formula & space group & method & remark & result \\
\hline
Cu2 Ir5 Ni1 & R-3m & r²SCAN & doubtful: it includes the strain energy of another functional's geometry & heat of formation 0.30 eV per atom \\
Co2 Fe2 Sn1 & R-3m & GGA-PBEsol & - & frequency of the lowest Γ-point optical mode (negative values denote imaginary frequencies) 171.9 cm⁻¹ \\
Ca2 Ir4 Sn3 Zn1 & P-4m2 & r²SCAN & - & density of states within about 0.2 eV of the Fermi energy 0.386 states/eV per atom; Hill-averaged shear modulus G$_{H}$ 28.23 GPa; Young's modulus E in the Hill approximation 78.61 GPa; single-crystal elastic constant C11 152.5 GPa; single-crystal elastic constant C12 83.89 GPa; single-crystal elastic constant C13 119.4 GPa \\
Ba1 Cd3 Mg2 & P4/mmm & GGA-PBEsol & - & V/N 24.8 A^3/atom \\